Calculated properties

Ta((CH3)3CN)(N(CH3)2)3(NH2) adsorbed on N-terminated ε-TaN(10-11); rev-vdW-DF2 (remark: this method missed its lab check); ΔE$_{form}$ (ref. Ta(s), CH$_{4}$(g), NH$_{3}$(g), H$_{2}$(g)): 2.89 eV